Simulation summary

monoclinic Ca2 N3 P1 Sn1 Ti1 (space group Pm, #6) by HSE => average volume per atom 15 Å3/atom
hexagonal In9 Ir2 Sr1 (space group P6/mmm, #191), (11-20) in-plane biaxial strain of -1.2% by GGA-PBEsol => average volume per atom 24 Å3/atom
rhombohedral C2 W1 (space group R-3m, #166) by HSE03 => average volume per atom 8 Å3/atom
rhombohedral Al1 B1 Sb2 (space group R3m, #160), (10-10) in-plane biaxial strain of +0.75% by r²SCAN => average volume per atom 24 Å3/atom